Calculated properties

PET-OMat-S (machine-learned potential) predicts that ordered TiSi0.5Ge1.5 in Cm has a heat of formation of -0.15 eV/atom. PBE predicts that LaScS3 in Pnma (-2.25% biaxial strain in the (010) plane) has a calculated smallest valence-to-conduction band gap at the same k-point of 1.681 eV.